Calculated properties

beta-antimony tetroxide(001) surface (C2/c), film 6.5 angstroms in thickness by MACE-MPA-0 (machine-learned potential) → specific surface energy 0.83 J m-2
AuAgI<sub>2</sub> (R3m) by PBEsol → lattice parameter along the a axis 4.542 Å, cell parameter along the c axis 22.09 Å, crystallographic density D<sub>x</sub> 7.050 g/cc, mean distance to the closest neighbouring atom 2.769 Å, minimum interatomic distance 2.751 Å
SnGe (R-3m) by AM05 (remark: doubtful) → density of states N(E) averaged over approximately E<sub>F</sub> ± 0.2 eV 0.047 states/eV per atom
KHS (P21/m), (100) surface, 8.4 Å film by HSE06 → electron affinity χ 1.17 eV
SnSi6C7 (R3m) by GFN1-xTB (tight binding) → second-order elastic constant C<sub>13</sub> 83.18 GPa, second-order elastic constant C<sub>33</sub> 427.4 GPa, second-order elastic constant C<sub>44</sub> 99.93 GPa
Ga<sub>4</sub>SbP<sub>3</sub> (P-43m) by r²SCAN → theoretical band gap 0.74 eV
TaRe2 (I4/mmm), Mo substituting for Re, 1 in 18 by PBEsol (remark: doubtful: the k-mesh, or the interpolation on it, may be too coarse) → density of states N(E) averaged over approximately E<sub>F</sub> ± 0.4 eV 0.638 states/eV per atom
Sb<sub>3</sub>GaSe<sub>3</sub>STe<sub>2</sub>, sheet by r2SCAN+D3(BJ) (remark: doubtful: it includes the strain energy of another functional's geometry) → ΔE<sub>mix</sub> vs. isostructural 2D Sb<sub>3</sub>GaSe<sub>4</sub>Te<sub>2</sub> and 2D Sb<sub>3</sub>GaS<sub>4</sub>Te<sub>2</sub> -4.107 meV atom⁻¹
SnSi<sub>3</sub>Ge<sub>4</sub> (P3m1), v<sub>Si</sub><sup>0</sup> (site 1 of 3), 32-atom host supercell by PBEsol → density of states N(E) averaged over approximately E<sub>F</sub> ± 0.4 eV 0.189 states/eV per atom
Hf<sub>5</sub>Ga<sub>3</sub> (P6<sub>3</sub>/mcm) by LAK (remark: doubtful: the average over energy may be far from the value at the Fermi level itself, and can even change the other way) → density of states N(E) averaged over approximately E<sub>F</sub> ± 0.4 eV 0.603 states/eV per atom
β-silicon nitride, Sb<sub>Si</sub>, sublattice concentration 1/18 by PBEsol → cell spin magnetic moment 1 μB, maximum local spin moment 0.152 μB
Sb<sub>4</sub>Se<sub>3</sub>Te<sub>3</sub> (Pm) by PBE → theoretical widest band gap in the vicinity of the Fermi level 0.279 eV, theoretical gap between the highest occupied and lowest unoccupied levels 0.279 eV; vs observed: Sb2Se1.5Te1.5 (alloy): optical gap = 0.09 eV (optical properties)